Li$_{4}$CaN$_{2}$ (space group I4$_{1}$/amd)
functional: DFT (r2SCAN)
E$_{f}$: -0.59 eV per atom

SrHg2F6 (space group I4/mmm)
functional: DFT (r2SCAN)
E$_{f}$: -2.48 eV per atom

YbRu$_{2}$Ge$_{2}$ (space group I4/mmm)
functional: DFT (r2SCAN)
E$_{f}$: -0.61 eV per atom

YPaH$_{6}$ (space group Pm$\bar{3}$)
functional: DFT (r2SCAN)
E$_{f}$: -0.50 eV per atom